Simulation summary

C₁₂H₁₀I₂CdN₂O₄ in P1̄, No. 2; r²SCAN+D3(BJ) (remark: doubtful); conduction-band effective mass 3.96 m_0
NaSnF2Cl in P21/m; TM; conduction-band effective mass 0.73 m_0
Zn2In2S2Se3 in P-3m1; HSE06+D3(BJ); conduction-band effective mass 0.14 m_0
nitrogen in C2/m, No. 12, at 0.5 GPa; HSE06+D3; conduction-band effective mass 1.98 m_0
wurtzite ZnSe in P63mc, -1.5% uniaxial strain along [1-100]; HSE; conduction-band effective mass 0.13 m_0 [observed: unstrained ZnSe (F-43m): electron mass = 0.137 m_e (bare mass, polaron effect removed, cyclotron resonance)]
CO2 in Pa-3, at 1.5 GPa; HSE06+D3; conduction-band effective mass 0.70 m_0
ZrP2O6H2 in P-3m1, +1.6% biaxial strain in the (0001) plane; LDA; conduction-band effective mass 0.90 m_0
SbS₂ in C2/m, No. 12; rev-vdW-DF2; conduction-band effective mass 0.25 m_0